First-principles data

According to GGA-PBEsol, ML GeS (structure type: SnS) (at +4% strain along the zigzag axis with the other axis held, in a form with no polar shift, on the polar form's lattice) (remark: not checked against measurements) has an E_tot w.r.t. the polar form of 98.82 meV per 4-atom cell. At the HSE06 on r²SCAN+rVV10 geometries level, an SnS-type monolayer of SnTe (at -2% strain along the zigzag axis with the other axis held, in a form with no polar shift, on the polar form's lattice) (remark: not checked against measurements; rough at this method's coarser settings) shows an E_tot w.r.t. the polar form of 14.38 meV per 4-atom cell. At the r²SCAN level, ML SnSe (structure type: SnS) (at +2% biaxial strain, in a form with the polar displacement turned along the zigzag axis, on the polar form's lattice) (remark: not checked against measurements) shows an E_tot w.r.t. the polar form of 185.97 meV per 4-atom cell. At the LDA level, an SnS-type monolayer of GeSe (at +2% strain along the armchair axis with the other axis held, in a form with no polar shift, on the polar form's lattice) (remark: not checked against measurements) shows an E_tot w.r.t. the polar form of 54.08 meV per 4-atom cell.